DFT results

Compound & System & Theory & Remark & Thermochemical threshold energy at 0 K [eV] \\
\hline
gas-phase ion-pair formation e⁻ + SiF4(py) → SiF4⁻ + pyridine⁺ + e⁻ & py: pyridine & PBE0-D3(BJ)//ωB97X-D3(BJ) & not checked against measurements & 9.57 \\